Simulation summary

## lead fluoride sulfate (Pb2(SO4)F2) [C2/c]
at 0 K, the Pockels tensor results
largest clamped electro-optic coefficient: 0.00 pm/V
largest clamped electro-optic figure of merit n³r/ε with ε along the field: 0.00 pm/V
maximum clamped electro-optic figure of merit n³r: 0.0 pm/V

## BBa2GaH10 [R3m]
at 0 K, PBE results
largest clamped electro-optic coefficient: 3.56 pm/V
maximum clamped electro-optic figure of merit n³r: 38.6 pm/V
largest clamped electro-optic figure of merit n³r/ε with ε along the field: 1.82 pm/V

## rock-salt lithium bromide
at 0 K, the Pockels tensor results
largest clamped electro-optic coefficient: 0.00 pm/V
best-direction ratio of clamped n³r to the dielectric constant along the field: 0.00 pm/V
maximum clamped electro-optic figure of merit n³r: 0.00 pm/V

## silver niobate (AgNbO3) [Pmc2_1]
at 0 K, r2SCAN results
largest clamped electro-optic coefficient: 70.80 pm/V
maximum clamped electro-optic figure of merit n³r: 1054.9 pm/V
largest clamped electro-optic figure of merit n³r/ε with ε along the field: 11.78 pm/V

## rubidium pyroselenite (Rb2Se2O5) [P1]
at 0 K, r2SCAN results
largest clamped electro-optic coefficient: 3.47 pm/V
largest clamped electro-optic figure of merit n³r/ε with ε along the field: 2.20 pm/V
maximum clamped electro-optic figure of merit n³r: 13.3 pm/V

## alpha-bismuth triborate
at 0 K, r2SCAN results
largest clamped electro-optic coefficient: 5.40 pm/V
maximum clamped electro-optic figure of merit n³r: 34.0 pm/V
best-direction ratio of clamped n³r to the dielectric constant along the field: 4.31 pm/V

## CsAlF4 [P-62m]
at 0 K, r2SCAN results
largest clamped electro-optic coefficient: 1.48 pm/V
maximum clamped electro-optic figure of merit n³r: 4.4 pm/V
largest clamped electro-optic figure of merit n³r/ε with ε along the field: 0.77 pm/V

## germanium telluride (GeTe) [P6_3mc]
at 0 K, r2SCAN+rVV10 results
largest clamped electro-optic coefficient: 10.54 pm/V
maximum clamped electro-optic figure of merit n³r: 98.4 pm/V
best-direction ratio of clamped n³r to the dielectric constant along the field: 21.95 pm/V